| crystal | symmetry | functional | calculated band gap [eV] |
|---|---|---|---|
| Sr7Mn4O13 | P21/c, No. 14 | DFT-HSE06 | 3.65 |
| MnFeI6 | C2/m, No. 12 | DFT-HSE06 | 0.00 |
| Li2HgSiTe4 | I-42m | DFT-HSE06 | 1.62 |
| KNF6 | R-3m | DFT-HSE06 | 4.33 |
| Ca2BN2F | Pnma, No. 62 | DFT-HSE06 | 4.13 |
| Fr3Cm(PO4)2 | P-3m1, No. 164 | DFT-HSE06 | 5.59 |
| Rb2AmBr6 | C2/m, No. 12 | DFT-HSE06 | 1.05 |
| Sc3Al5O12 | Ia-3d, No. 230 | DFT-HSE06 | 5.84 |
| CaO2 | C2/c | GW (G₀W₀@r2SCAN) | 6.57 |
| CsKPbF6 | P312, No. 149 | DFT-r2SCAN | 4.63 |
| EuLuCuS3 | Cmcm, No. 63 | DFT-r2SCAN | 0.21 |
| Ba2PbTeO6 | C2/m, No. 12 | DFT-HSE06 | 2.95 |
| BaInNpO6 | P-31c | DFT-r2SCAN | 1.36 |
| LaAuSn | P-6m2, No. 187 | DFT-HSE06 | 0.00 |
| NaBeN | Cmce, No. 64 | DFT-r2SCAN | 1.71 |
| C19H13ClO | Pc | DFT-HSE06 | 2.84 |